First-principles data

AuTl2 in I4/mcm by r²SCAN → density 13.10 g/cm³, energy above competing phases 21 meV/atom, cohesive energy 2.57 eV/atom, states at Fermi level 0.34 per eV per atom
R-3c LaCuO3(01-12) on R-3 CaSnO3(10-14) by r2SCAN+rVV10 → shortest distance across 2.10 Å, interface dipole -2.17 eV
P63mc CdBr2(0001) [4H polytype] on R-3c Al2O3(0001) by r2SCAN+rVV10 with HSE06 band edges → valence offset (film less substrate) -0.792 eV, conduction offset (film less substrate) -5.10 eV
film of CuAlTe2 (001) on Ba2In2O5 (100) by r2SCAN+rVV10 → shortest distance across 1.71 Å
amorphous Tm0.7Si0.3O1.65 on GaN by r²SCAN (remark: a learned potential made the glass) → insulator density 6.97 g/cm³, insulator's optical permittivity 3.22
P-3m1 Zr5Te6(11-20) on R-3m Sb2Te2Se(0001) by r2SCAN+rVV10 → shortest distance across 2.88 Å, interface dipole -0.324 eV
P21/m Ta2Se3(10-1) on P213 RuGe(110) by r2SCAN+rVV10 → shortest distance across 2.52 Å, interface dipole -0.519 eV
film of Ca2ZnN2 (001) on Ba2ZrO4 (001) by r2SCAN+rVV10 → work of separation 1.16 J/m², shortest distance across 2.23 Å, interface dipole 0.379 eV